Calculated properties

crystal	symmetry	case	functional	remark	result
baddeleyite-type HfO2	-	Tc at the Hf position, charge -2, spin 1/2, about C1 symmetry, nucleus: O with 2 Hf at 1.98 to 2.08 Å and 1 Tc at 2.08 Å, 2.08 Å from the atom with the most spin	HSE06	-	oxygen-17 hyperfine interaction tensor eigenvalue closest to zero -3.19 MHz; ¹⁷O principal hyperfine coupling constant (middle by magnitude) 4.27 MHz; largest-magnitude principal value of the ¹⁷O hyperfine tensor 6.17 MHz; core spin-polarisation contribution to A_iso(¹⁷O) 1.03 MHz
α-cristobalite SiO2(101) slab bearing 4.9 single silanols (≡Si-OH) per square nanometer of surface	-	band of the symmetric C-H stretch of CH2 bonded to C and N (mixed with the symmetric C-H stretch of CH3 bonded to C; 2 modes per cell) at the reacting site after the step O-SiMe3* + SiH2(NEt2)2 → O-SiH2(NEt2)* + SiMe3(NEt2) (earlier: SiMe3(NMe2) binds at O-H and loses NMe2 as HNMe2), supercell cross-section 1.6 nm²	PBEsol	the product may have lower forms	mean bond distance of the stretching bonds 1.108 Å
wurtzite GaN	P63mc	Hg on Ga's site, charge -1	r2SCAN	such values missed their lab check, which had only other elements	Ga 2p ΔBE (initial state, defective minus perfect crystal, 11-atom average at 3.2 Å from the defect center) -0.48 eV